{"formula": "IrLiS2", "sg": "P-3m1, No. 164", "xc": "r2SCANh", "ΔE_rxn for hydrolytic decomposition yielding H2S [eV per H₂O]": 0.03}